We ran r2SCAN on FeNi9Zn2 (space group P4/mmm) and found that its shear modulus of elasticity is 86.3 GPa, its Young's modulus E is 226 GPa, its negative ratio of transverse to axial strain is 0.31, its density is 9.03 g cm⁻³, its bulk modulus −V(∂P/∂V) is 197 GPa and its universal anisotropy index A^U is 1.4.